Computed values

* TaW2ReP4 in P-6m2, hexagonal: mBEEF energy of formation -0.36 eV per atom
* Zr6Zn2AlIn3 in I4mm, tetragonal: HSE06 calculated band gap 0.00 eV
* K6Au4BrCl in I4/mmm: r²SCAN+SOC volume 29.9 Å³ per atom
* Pb3MoO6 in R-3, rhombohedral, in the unit cell of Ca3MoO6: GGA-PBEsol lowest optical phonon at the zone centre (negative if imaginary) 47.89 cm⁻¹